Relaxed structures from a DFT study of MoO2Cl2 adsorbed on bare rutile GeO2(110)

They can include metastable forms and reference structures, such as a clean host or a free molecule. Learned potentials proposed many of the starting structures, and made any amorphous part.

A slab (Cl2Ge48MoO98), relaxed in r2SCAN+rVV10 with the first 72 atoms held:
149
Lattice="10.6193 0 0 3.3333 10.0826 0 0 0 33" pbc="T T F"
O 6.471 0.84 5
O 8.796 2.521 5
O 11.121 4.201 5
O 2.828 5.881 5
O 5.153 7.562 5
O 7.479 9.242 5
Ge 5.308 0 6.067
Ge 7.633 1.681 6.067
Ge 9.959 3.361 6.067
Ge 12.284 5.041 6.067
Ge 3.99 6.722 6.067
Ge 6.316 8.402 6.067
O 8.778 0.096 6.162
O 4.163 1.584 6.163
O 11.103 1.776 6.162
O 6.489 3.264 6.163
O 2.809 3.457 6.162
O 8.814 4.944 6.163
O 5.135 5.137 6.162
O 11.139 6.625 6.163
O 7.46 6.818 6.162
O 2.846 8.305 6.163
O 9.786 8.498 6.162
O 5.171 9.986 6.163
Ge 10.618 0 6.459
Ge 2.324 1.68 6.459
Ge 4.649 3.361 6.459
Ge 6.975 5.041 6.459
Ge 9.3 6.722 6.459
Ge 11.626 8.402 6.459
O 6.47 0.84 7.44
O 8.796 2.52 7.44
O 11.121 4.2 7.44
O 2.827 5.881 7.44
O 5.153 7.561 7.44
O 7.478 9.242 7.44
O 10.617 0 8.256
O 2.323 1.68 8.256
O 4.649 3.361 8.256
O 6.974 5.041 8.256
O 9.299 6.722 8.256
O 11.625 8.402 8.256
Ge 6.47 0.84 9.282
Ge 8.795 2.52 9.282
Ge 11.121 4.2 9.282
Ge 2.827 5.881 9.282
Ge 5.152 7.561 9.282
Ge 7.478 9.242 9.282
O 8.347 0.692 9.391
O 4.593 0.988 9.39
O 10.672 2.372 9.391
O 6.918 2.668 9.39
O 2.378 4.053 9.391
O 9.244 4.349 9.39
O 4.704 5.733 9.391
O 11.569 6.029 9.39
O 7.029 7.413 9.391
O 3.276 7.71 9.39
O 9.355 9.094 9.391
O 5.601 9.39 9.39
Ge 1.161 0.84 9.512
Ge 3.486 2.52 9.512
Ge 5.811 4.201 9.512
Ge 8.137 5.881 9.512
Ge 10.462 7.562 9.512
Ge 12.788 9.242 9.512
O 10.617 -0.001 10.677
O 2.323 1.68 10.677
O 4.649 3.36 10.677
O 6.974 5.041 10.677
O 9.3 6.721 10.677
O 11.625 8.402 10.677
O 2.824 5.888 11.246
O 7.472 9.247 11.246
O 6.477 0.865 11.252
O 8.788 2.532 11.272
O 11.095 4.202 11.253
O 5.146 7.57 11.252
Ge 5.311 0.007 12.393
Ge 12.274 5.04 12.395
Ge 3.983 6.73 12.416
Ge 6.309 8.411 12.416
O 8.742 0.145 12.534
O 4.194 1.536 12.541
Ge 7.65 1.696 12.465
O 11.067 1.825 12.535
Ge 9.939 3.349 12.467
O 2.767 3.51 12.504
O 5.096 5.199 12.524
O 11.175 6.58 12.541
O 7.414 6.873 12.523
O 2.879 8.258 12.548
O 9.747 8.554 12.506
O 5.205 9.938 12.549
Ge 2.317 1.687 12.646
O 6.516 3.23 12.566
Ge 4.636 3.367 12.613
O 8.838 4.907 12.566
Ge 6.967 5.051 12.624
Ge 9.297 6.734 12.616
Ge 11.62 8.41 12.646
Ge 10.61 0.008 12.653
O 6.461 0.808 13.65
O 8.803 2.509 13.739
O 11.154 4.2 13.654
O 2.834 5.878 13.669
O 5.153 7.561 13.676
O 7.479 9.233 13.668
O 10.607 0.014 14.498
O 2.308 1.703 14.493
O 4.577 3.406 14.45
O 6.932 5.104 14.501
O 9.281 6.798 14.454
O 11.61 8.424 14.493
Ge 6.447 0.848 15.436
Ge 11.123 4.222 15.442
Ge 2.827 5.895 15.465
Ge 5.142 7.577 15.47
Ge 7.466 9.242 15.463
O 6.86 2.638 15.561
O 9.294 4.391 15.57
O 4.608 0.944 15.732
Ge 8.756 2.572 15.692
Ge 5.761 4.177 15.722
Ge 8.19 5.915 15.743
O 11.605 6 15.736
O 8.251 0.756 15.781
O 10.642 2.48 15.778
O 2.345 4.128 15.79
O 4.684 5.789 15.786
O 6.981 7.447 15.792
O 3.312 7.662 15.77
O 9.296 9.155 15.782
O 5.636 9.341 15.768
Ge 1.13 0.882 15.866
Ge 3.463 2.52 15.866
Ge 10.469 7.589 15.866
Ge 12.759 9.285 15.866
O 10.595 0.033 16.932
O 2.32 1.68 16.941
O 4.681 3.355 16.896
O 7.049 4.94 16.902
O 9.29 6.717 16.902
O 11.628 8.408 16.941
O 8.535 2.893 17.514
Mo 7.578 3.951 18.651
O 8.773 4.794 19.421
Cl 5.741 5.147 19.38
Cl 7.01 2.228 19.992

A slab (Cl2Ge48MoO98), relaxed in r2SCAN+rVV10 with the first 72 atoms held:
149
Lattice="10.6193 0 0 3.3333 10.0826 0 0 0 33" pbc="T T F"
O 6.471 0.84 5
O 8.796 2.521 5
O 11.121 4.201 5
O 2.828 5.881 5
O 5.153 7.562 5
O 7.479 9.242 5
Ge 5.308 0 6.067
Ge 7.633 1.681 6.067
Ge 9.959 3.361 6.067
Ge 12.284 5.041 6.067
Ge 3.99 6.722 6.067
Ge 6.316 8.402 6.067
O 8.778 0.096 6.162
O 4.163 1.584 6.163
O 11.103 1.776 6.162
O 6.489 3.264 6.163
O 2.809 3.457 6.162
O 8.814 4.944 6.163
O 5.135 5.137 6.162
O 11.139 6.625 6.163
O 7.46 6.818 6.162
O 2.846 8.305 6.163
O 9.786 8.498 6.162
O 5.171 9.986 6.163
Ge 10.618 0 6.459
Ge 2.324 1.68 6.459
Ge 4.649 3.361 6.459
Ge 6.975 5.041 6.459
Ge 9.3 6.722 6.459
Ge 11.626 8.402 6.459
O 6.47 0.84 7.44
O 8.796 2.52 7.44
O 11.121 4.2 7.44
O 2.827 5.881 7.44
O 5.153 7.561 7.44
O 7.478 9.242 7.44
O 10.617 0 8.256
O 2.323 1.68 8.256
O 4.649 3.361 8.256
O 6.974 5.041 8.256
O 9.299 6.722 8.256
O 11.625 8.402 8.256
Ge 6.47 0.84 9.282
Ge 8.795 2.52 9.282
Ge 11.121 4.2 9.282
Ge 2.827 5.881 9.282
Ge 5.152 7.561 9.282
Ge 7.478 9.242 9.282
O 8.347 0.692 9.391
O 4.593 0.988 9.39
O 10.672 2.372 9.391
O 6.918 2.668 9.39
O 2.378 4.053 9.391
O 9.244 4.349 9.39
O 4.704 5.733 9.391
O 11.569 6.029 9.39
O 7.029 7.413 9.391
O 3.276 7.71 9.39
O 9.355 9.094 9.391
O 5.601 9.39 9.39
Ge 1.161 0.84 9.512
Ge 3.486 2.52 9.512
Ge 5.811 4.201 9.512
Ge 8.137 5.881 9.512
Ge 10.462 7.562 9.512
Ge 12.788 9.242 9.512
O 10.617 -0.001 10.677
O 2.323 1.68 10.677
O 4.649 3.36 10.677
O 6.974 5.041 10.677
O 9.3 6.721 10.677
O 11.625 8.402 10.677
O 8.795 2.518 11.246
O 7.48 9.242 11.246
O 6.469 0.841 11.252
O 11.134 4.22 11.255
O 2.824 5.885 11.274
O 5.13 7.555 11.255
Ge 5.303 0.005 12.417
Ge 7.629 1.686 12.417
Ge 9.965 3.367 12.394
Ge 6.307 8.397 12.394
O 8.735 0.147 12.534
O 4.199 1.531 12.538
O 11.068 1.83 12.517
O 6.526 3.213 12.538
O 2.776 3.501 12.546
O 8.847 4.893 12.527
Ge 1.687 5.053 12.473
O 5.103 5.182 12.546
Ge 3.97 6.703 12.473
O 7.42 6.868 12.517
O 9.75 8.555 12.534
O 5.208 9.938 12.527
Ge 10.62 0.007 12.609
Ge 2.323 1.682 12.647
Ge 6.972 5.041 12.647
O 11.17 6.587 12.556
Ge 9.291 6.721 12.609
O 2.871 8.264 12.556
Ge 11.623 8.404 12.618
Ge 4.647 3.362 12.653
O 6.468 0.843 13.677
O 8.796 2.518 13.668
O 11.104 4.183 13.657
O 2.83 5.877 13.748
O 5.175 7.572 13.657
O 7.479 9.24 13.668
O 10.622 0.045 14.448
O 9.254 6.731 14.447
O 2.323 1.672 14.493
O 4.659 3.346 14.494
O 6.981 5.039 14.493
O 11.604 8.43 14.497
Ge 11.107 4.2 15.445
Ge 5.157 7.574 15.445
Ge 6.467 0.843 15.474
Ge 8.791 2.518 15.463
Ge 7.482 9.245 15.463
O 11.539 5.988 15.635
O 3.324 7.726 15.636
O 2.297 4.085 15.728
O 4.699 5.821 15.728
Ge 2.812 5.901 15.727
Ge 10.414 7.514 15.711
O 9.342 9.134 15.749
Ge 12.848 9.272 15.712
O 8.312 0.716 15.75
O 4.638 0.925 15.786
O 10.621 2.42 15.768
O 6.964 2.606 15.786
O 9.272 4.298 15.755
O 6.999 7.477 15.768
O 5.64 9.348 15.755
Ge 1.175 0.856 15.875
Ge 3.468 2.543 15.862
Ge 5.795 4.224 15.861
Ge 8.117 5.872 15.875
O 2.33 1.681 16.943
O 4.628 3.389 16.924
O 6.971 5.034 16.943
O 9.315 6.743 16.896
O 11.667 8.341 16.885
O 13.925 10.074 16.896
Cl 2.717 6.034 18.004
Mo 11.752 8.215 18.878
Cl 10.414 10.053 19.089
O 10.964 7.002 19.716
O 13.148 8.592 19.718

A slab (Cl2Ge48MoO98), relaxed in r2SCAN+rVV10 with the first 72 atoms held:
149
Lattice="10.6193 0 0 3.3333 10.0826 0 0 0 33" pbc="T T F"
O 6.471 0.84 5
O 8.796 2.521 5
O 11.121 4.201 5
O 2.828 5.881 5
O 5.153 7.562 5
O 7.479 9.242 5
Ge 5.308 0 6.067
Ge 7.633 1.681 6.067
Ge 9.959 3.361 6.067
Ge 12.284 5.041 6.067
Ge 3.99 6.722 6.067
Ge 6.316 8.402 6.067
O 8.778 0.096 6.162
O 4.163 1.584 6.163
O 11.103 1.776 6.162
O 6.489 3.264 6.163
O 2.809 3.457 6.162
O 8.814 4.944 6.163
O 5.135 5.137 6.162
O 11.139 6.625 6.163
O 7.46 6.818 6.162
O 2.846 8.305 6.163
O 9.786 8.498 6.162
O 5.171 9.986 6.163
Ge 10.618 0 6.459
Ge 2.324 1.68 6.459
Ge 4.649 3.361 6.459
Ge 6.975 5.041 6.459
Ge 9.3 6.722 6.459
Ge 11.626 8.402 6.459
O 6.47 0.84 7.44
O 8.796 2.52 7.44
O 11.121 4.2 7.44
O 2.827 5.881 7.44
O 5.153 7.561 7.44
O 7.478 9.242 7.44
O 10.617 0 8.256
O 2.323 1.68 8.256
O 4.649 3.361 8.256
O 6.974 5.041 8.256
O 9.299 6.722 8.256
O 11.625 8.402 8.256
Ge 6.47 0.84 9.282
Ge 8.795 2.52 9.282
Ge 11.121 4.2 9.282
Ge 2.827 5.881 9.282
Ge 5.152 7.561 9.282
Ge 7.478 9.242 9.282
O 8.347 0.692 9.391
O 4.593 0.988 9.39
O 10.672 2.372 9.391
O 6.918 2.668 9.39
O 2.378 4.053 9.391
O 9.244 4.349 9.39
O 4.704 5.733 9.391
O 11.569 6.029 9.39
O 7.029 7.413 9.391
O 3.276 7.71 9.39
O 9.355 9.094 9.391
O 5.601 9.39 9.39
Ge 1.161 0.84 9.512
Ge 3.486 2.52 9.512
Ge 5.811 4.201 9.512
Ge 8.137 5.881 9.512
Ge 10.462 7.562 9.512
Ge 12.788 9.242 9.512
O 10.617 -0.001 10.677
O 2.323 1.68 10.677
O 4.649 3.36 10.677
O 6.974 5.041 10.677
O 9.3 6.721 10.677
O 11.625 8.402 10.677
O 2.824 5.889 11.246
O 7.472 9.247 11.246
O 6.477 0.865 11.253
O 8.787 2.531 11.272
O 11.095 4.202 11.252
O 5.146 7.57 11.252
Ge 5.311 0.008 12.395
Ge 12.275 5.039 12.393
Ge 3.983 6.73 12.416
Ge 6.309 8.411 12.416
O 8.742 0.145 12.535
O 4.194 1.536 12.541
Ge 7.65 1.695 12.467
O 11.067 1.825 12.534
Ge 9.938 3.349 12.466
O 2.768 3.51 12.505
O 5.096 5.198 12.523
O 11.175 6.58 12.541
O 7.414 6.873 12.523
O 2.879 8.258 12.549
O 9.748 8.555 12.504
O 5.205 9.938 12.548
Ge 2.317 1.687 12.646
O 6.516 3.229 12.566
Ge 4.637 3.366 12.616
O 8.837 4.907 12.566
Ge 6.966 5.05 12.624
Ge 9.297 6.736 12.613
Ge 11.62 8.41 12.646
Ge 10.611 0.008 12.653
O 11.154 4.199 13.65
O 6.46 0.808 13.654
O 8.803 2.509 13.739
O 2.835 5.878 13.668
O 5.153 7.561 13.676
O 7.479 9.235 13.669
O 10.607 0.014 14.498
O 2.307 1.701 14.493
O 4.582 3.402 14.454
O 6.928 5.101 14.501
O 9.278 6.803 14.45
O 11.608 8.424 14.493
Ge 6.449 0.844 15.442
Ge 11.121 4.226 15.436
Ge 2.83 5.893 15.463
Ge 5.141 7.576 15.47
Ge 7.465 9.247 15.465
O 6.863 2.634 15.57
O 9.291 4.395 15.56
O 4.609 0.945 15.736
Ge 8.759 2.574 15.693
Ge 5.762 4.161 15.743
Ge 8.175 5.921 15.722
O 11.607 6.002 15.731
O 8.254 0.754 15.779
O 10.642 2.484 15.781
O 2.339 4.128 15.782
O 4.687 5.789 15.792
O 6.983 7.45 15.786
O 3.311 7.662 15.768
O 9.294 9.15 15.79
O 5.634 9.34 15.77
Ge 1.128 0.88 15.866
Ge 3.458 2.522 15.866
Ge 10.469 7.583 15.866
Ge 12.757 9.284 15.866
O 10.592 0.032 16.932
O 2.316 1.679 16.941
O 4.656 3.368 16.902
O 7.046 4.938 16.902
O 9.294 6.689 16.896
O 11.626 8.405 16.941
O 8.524 2.885 17.514
Mo 7.818 4.123 18.652
O 6.639 3.252 19.416
Cl 7.259 6.244 19.381
Cl 9.626 4.119 20

A slab (Cl2Ge48MoO98), relaxed in r2SCAN+rVV10 with the first 72 atoms held:
149
Lattice="10.6193 0 0 3.3333 10.0826 0 0 0 33" pbc="T T F"
O 6.471 0.84 5
O 8.796 2.521 5
O 11.121 4.201 5
O 2.828 5.881 5
O 5.153 7.562 5
O 7.479 9.242 5
Ge 5.308 0 6.067
Ge 7.633 1.681 6.067
Ge 9.959 3.361 6.067
Ge 12.284 5.041 6.067
Ge 3.99 6.722 6.067
Ge 6.316 8.402 6.067
O 8.778 0.096 6.162
O 4.163 1.584 6.163
O 11.103 1.776 6.162
O 6.489 3.264 6.163
O 2.809 3.457 6.162
O 8.814 4.944 6.163
O 5.135 5.137 6.162
O 11.139 6.625 6.163
O 7.46 6.818 6.162
O 2.846 8.305 6.163
O 9.786 8.498 6.162
O 5.171 9.986 6.163
Ge 10.618 0 6.459
Ge 2.324 1.68 6.459
Ge 4.649 3.361 6.459
Ge 6.975 5.041 6.459
Ge 9.3 6.722 6.459
Ge 11.626 8.402 6.459
O 6.47 0.84 7.44
O 8.796 2.52 7.44
O 11.121 4.2 7.44
O 2.827 5.881 7.44
O 5.153 7.561 7.44
O 7.478 9.242 7.44
O 10.617 0 8.256
O 2.323 1.68 8.256
O 4.649 3.361 8.256
O 6.974 5.041 8.256
O 9.299 6.722 8.256
O 11.625 8.402 8.256
Ge 6.47 0.84 9.282
Ge 8.795 2.52 9.282
Ge 11.121 4.2 9.282
Ge 2.827 5.881 9.282
Ge 5.152 7.561 9.282
Ge 7.478 9.242 9.282
O 8.347 0.692 9.391
O 4.593 0.988 9.39
O 10.672 2.372 9.391
O 6.918 2.668 9.39
O 2.378 4.053 9.391
O 9.244 4.349 9.39
O 4.704 5.733 9.391
O 11.569 6.029 9.39
O 7.029 7.413 9.391
O 3.276 7.71 9.39
O 9.355 9.094 9.391
O 5.601 9.39 9.39
Ge 1.161 0.84 9.512
Ge 3.486 2.52 9.512
Ge 5.811 4.201 9.512
Ge 8.137 5.881 9.512
Ge 10.462 7.562 9.512
Ge 12.788 9.242 9.512
O 10.617 -0.001 10.677
O 2.323 1.68 10.677
O 4.649 3.36 10.677
O 6.974 5.041 10.677
O 9.3 6.721 10.677
O 11.625 8.402 10.677
O 2.829 5.88 11.246
O 7.48 9.239 11.245
O 6.485 0.859 11.257
O 8.792 2.525 11.274
O 11.097 4.193 11.255
O 5.153 7.561 11.25
Ge 5.316 0.009 12.395
Ge 12.275 5.034 12.392
Ge 3.984 6.726 12.415
Ge 6.313 8.409 12.415
O 8.745 0.138 12.547
O 4.197 1.534 12.528
Ge 7.658 1.693 12.479
O 11.073 1.82 12.546
Ge 9.937 3.339 12.478
O 2.771 3.507 12.52
O 5.098 5.194 12.535
O 11.178 6.577 12.525
O 7.418 6.868 12.54
O 2.881 8.251 12.536
O 9.751 8.552 12.518
O 5.21 9.933 12.535
Ge 2.323 1.68 12.646
O 6.518 3.226 12.555
Ge 4.641 3.36 12.618
O 8.838 4.905 12.56
Ge 6.97 5.04 12.614
Ge 9.305 6.73 12.599
Ge 11.625 8.403 12.649
Ge 10.616 0.001 12.652
O 6.452 0.823 13.661
O 8.796 2.515 13.749
O 11.144 4.214 13.653
O 2.83 5.878 13.669
O 5.148 7.563 13.671
O 7.479 9.243 13.666
O 9.313 6.771 14.443
O 2.337 1.673 14.491
O 4.61 3.374 14.46
O 6.945 5.059 14.499
O 11.623 8.388 14.496
O 3.343 10.062 14.492
Ge 6.457 0.84 15.449
Ge 11.126 4.209 15.44
Ge 2.831 5.884 15.465
Ge 5.148 7.569 15.463
Ge 7.472 9.24 15.462
O 9.295 4.362 15.622
O 8.262 0.717 15.72
O 10.676 2.456 15.707
O 6.891 2.631 15.657
Ge 8.191 5.908 15.656
O 6.995 7.44 15.721
O 4.624 0.934 15.758
Ge 8.789 2.533 15.763
O 2.348 4.118 15.765
Ge 5.767 4.149 15.755
O 4.697 5.778 15.776
O 11.602 5.985 15.763
O 3.317 7.645 15.78
O 9.302 9.134 15.774
O 5.645 9.326 15.789
Ge 1.142 0.862 15.86
Ge 3.467 2.511 15.871
Ge 10.472 7.573 15.883
Ge 12.764 9.262 15.859
O 10.593 0.023 16.919
O 2.32 1.673 16.939
O 4.652 3.375 16.912
O 7.047 5.03 16.895
O 9.246 6.688 16.891
O 11.628 8.396 16.949
Cl 8.739 2.651 17.99
Mo 7.484 5.398 18.791
O 6.873 6.955 18.949
O 6.431 4.44 19.662
Cl 9.44 5.407 19.914
